At the rev-vdW-DF2 on r²SCAN+rVV10 geometries level, single Li atom on a freestanding h-BN sheet, one layer thick, with a divacancy (remark: the same calculation in r2SCAN+rVV10 missed its lab check) shows a binding energy at the most stable site, relative to the free atom (positive = bound) of 4.66 eV, a saddle-point energy for permeation relative to the free atom of -4.16 eV, a lowest-energy-site energy with respect to an adatom on the pristine monolayer of -4.48 eV and an ETS for penetration vs. adatom on the pristine sheet of -3.98 eV. At the r²SCAN on HSE06 geometries level, a H_i-V_Ge pair in argutite (GeO2) (charge -2, spin 1/2, about Cs symmetry, nucleus: O with 2 Ge at 1.78 Å, 2.79 Å from the atom with the most spin, mean of 2 alike) (remark: the sign means little, as η is near 1) shows a quadrupolar coupling constant χ of oxygen-17 of -6.37 MHz.